Calculated properties

Al on the Mg site (Al_{Mg}) in MgO (+1 charge state, 1 × 10²⁰ defects per cm³, excluding phonon scattering by free carriers) was studied in HSE06 (partly with r²SCAN force constants) + T-matrix and Boltzmann transport (remark: the same calculation in r2SCAN missed its lab check on dopants that give free carriers), where its LTC at 300 K with the defect modelled solely by its mass difference ΔM equals 54.7 W/mK.
An O atom (neighbours Ga at 1.82 Å (which has 3 O), Zn at 1.98 Å (4 O), In at 2.11 Å (5 O); 3.37 Å from the defect) at an O vacancy (charge +1; the missing O was bonded to 1 In, 1 Ga and 1 Zn; nearest metals Ga at 1.9 Å, Zn at 2.3 Å, In at 2.6 Å, Zn at 3.0 Å and In at 3.5 Å) in amorphous InGaZnO_x (In/Ga/Zn molar ratio 4/2/3) was studied in LAK on r²SCAN geometries (remark: a learned potential made the glass; it may ionize in a larger cell; this form is never the stable one in HSE06), where its atomic s spin population ρs in the PAW sphere equals 0.005 electrons and its on-site p spin magnetisation within the PAW radius equals 0.061 electrons.
Be on Al's site at the I1 stacking fault on (0001) in AlN (space group P63mc) (net charge -1 e) was studied in HSE06 on r²SCAN geometries (remark: not checked against measurements), where its dopant segregation energy at the site closest to the fault plane, taken from the side of the polar fault with the lower dopant energy, negative values meaning segregation is favored equals 0.273 eV and its dopant segregation energy at the most favorable site near the fault, taken from the side of the polar fault with the lower dopant energy, negative values meaning segregation is favored equals 0.004 eV.
The reaction Si-N + H2O → Si-OH + H-N of one molecule with one Si-N bond in amorphous phase of Si4O5N2 (lowest among the bonds of this kind examined) was studied in rev-vdW-DF2 on r²SCAN+rVV10 geometries (remark: the same calculation in r2SCAN+rVV10 missed its lab check on reaction energies; a learned potential made the glass), where its overall reaction energy from the free gas molecule and guest-free glass to the product (negative if downhill) equals -2.07 eV.
Within HSE06-D3(BJ)//r²SCAN+rVV10, the reaction O-[C5H13O2Si]* + MoO2Cl2 → O-MoO2Cl* + [C5H13O2Si]Cl* at a full inhibitor layer of trimethoxy(propyl)silane (bound by Si(nPr)(OMe)3 + H* → SiC5H13O2* + CH4O; 2.5 per nm²), less one molecule per cell, on non-crystalline HfO2 with 6.7 surface OH groups per square nanometer (surface cell area 1.19 nm²) (remark: not checked against measurements; one patch of a glass that a learned potential made) is found to have a TS energy relative to separated reactants of -0.10 eV, an Ea from the adsorbed state of 1.54 eV and an energy change of reaction from isolated reactants to adsorbed products of -1.09 eV.
Within ωB97M-V/C-PCM//B3LYP-D4, the aqueous cleavage of the Si-O bond of SiF2-O in the ring SiF2O(SiH2O)4 (a cluster model of SiO2) by OH⁻ (3 additional explicit H₂O, etchant at 1 mol L⁻¹, associative reaction path) (remark: this method missed its lab check; no saddle was found, so a constrained structure stands in for it) is found to have a Gibbs free energy of the first transition state (Si-O bond formation and H transfer) relative to the separated reactants at 25 °C of 40.3 kJ/mol.
Within HISS, an interstitial B atom (B_{i}) in zinc-blende SiGe (space group F-43m) (ordered-alloy cell, spin magnetization 1 μB with defect charge 0 and 0 μB with defect charge -1, defect charge -1 taken in a metastable atomic arrangement) (remark: one charge is never the lowest (negative U); a lower electronic state was found; such values missed their lab check) is found to have a Franck–Condon relaxation energy in charge state 0 after a vertical transition from charge state -1 of 0.30 eV, a Huang–Rhys factor S for relaxation in charge state 0 from the geometry of charge state -1 of 26, an effective phonon energy ħΩ in charge state 0, along the 0/-1 configuration coordinate of 11 meV, a Franck–Condon relaxation energy in charge state -1 after a vertical transition from charge state 0 of 0.29 eV, a Huang–Rhys factor S for relaxation in charge state -1 from the geometry of charge state 0 of 19 and an effective phonon energy ħΩ in charge state -1, along the 0/-1 configuration coordinate of 16 meV.
Within GGA-PBEsol, TlPt5Si (space group P4/mmm) (structure optimized with r2SCAN) is found to have a ⟨vF⟩ of 5.56 ×10⁵ m/s.
C6* (chain) → CCCCC* + C* on Si-terminated NbSi2(10-12) (chain-C6: a chain of bare carbon atoms) was studied in r²SCAN+rVV10//rev-vdW-DF2 (remark: the same calculation in rev-vdW-DF2 missed its lab check; the surface itself rearranges), where its Ea from the adsorbed reactant equals 2.07 eV.
the reaction CO* → C* + O* on Ir(111) was studied in harmonic transition-state theory on r²SCAN+rVV10//rev-vdW-DF2 (remark: the same calculation in rev-vdW-DF2 missed its lab check on barriers), where its base-10 logarithm of the forward reaction rate constant in s⁻¹ at 200 °C equals -21.8, its base-10 logarithm of the forward reaction rate constant in s⁻¹ at 300 °C equals -15.9, its base-10 logarithm of the forward reaction rate constant in s⁻¹ at 400 °C equals -11.8, its log₁₀(k_−1/s⁻¹), reverse step, per site with θ = 1 for each reacting adsorbate, T = 300 °C equals -4.7 and its log10 of the reactive sticking probability at 300 °C equals -11.1.
Within r²SCAN, a Ga atom (bonded to 4 O; 3.55 Å from the defect) at interstitial H (charge -1; as a hydroxyl; nearest metals Zn at 2.3 Å, Zn at 2.6 Å, Zn at 2.6 Å, In at 2.7 Å and Zn at 2.9 Å) in amorphous InGaZnO4 (cooled at 3 K/ps) (remark: not checked against measurements; a learned potential made the glass; metals trap two of the electrons, and in HSE06 such forms are almost never as stable as charge +1; includes a lasting rearrangement of the glass; without the cell's charged background, about 0.2 eV higher per unit of positive charge; with the core hole its sign may differ) is found to have a Ga 1s BE shift (initial state only) vs. mean Ga BE of the defect-free film of -0.14 eV and an initial-state gallium 1s core-electron binding energy minus that of the same atom without the defect of -0.22 eV.
H2 adsorbed on a full inhibitor layer of pyrrole (bound by pyrrole → C4H4N* + ½ H2; 4.6 per nm²) on bare molybdenum(110) (surface cell area 1.54 nm²) was studied in r²SCAN+rVV10, where its dipole moment change per cell upon adsorption (positive end outward = positive) equals -0.01 e Å, its work function change upon adsorption equals 0.02 eV, its vibrational zero-point term in the adsorption energy equals 0.05 eV and its ΔS_ads (harmonic, 250 °C, 1 bar) equals -73 J/(mol K).
BN (space group P63/mmc) (layered hexagonal structure, in tension along [0001], other stresses relaxed) was studied in r²SCAN+rVV10, where its volumetric strain at a tensile strain of 15% equals 15.0 %, its volumetric strain at a tensile strain of 17.5% equals 17.5 % and its volumetric strain at a tensile strain of 20% equals 20.0 %.
the CH3C(O)NCH2 adsorbate on Ni(111) was studied in rev-vdW-DF2, where its ZPE change on adsorption equals 0.04 eV, its q_Bader(ads) equals -0.61 e, its ΔΦ_ads at an area of 0.85 nm² per adsorbate equals -1.08 eV and its harmonic ν_max of the adsorbate equals 3070 cm⁻¹.
Within r²SCAN+SOC, PbHgCa (space group P63/mmc) (structure optimized with r2SCAN) is found to have a ⟨vF⟩ of 6.82 ×10⁵ m/s.
A vacancy of Ge in diamond-cubic Ge (space group Fd-3m) (net spin 1 μB at charge -1 and 2 μB at charge -2, in a metastable form at charge -1) was studied in HSE (remark: the spin is unsure; less sure for a partly filled level; depends on the cell's size; such energies were too low in their lab check), where its photon energy of vertical emission on electron capture at charge -1, if radiative equals 0.43 eV, its vertical excitation energy from the defect level to the CBM, initial charge state -2 equals 0.48 eV, its Eem for hole capture at q = -2 (vertical, if radiative) equals 0.31 eV and its vertical optical transition energy for hole ionization at q = -1 equals 0.36 eV.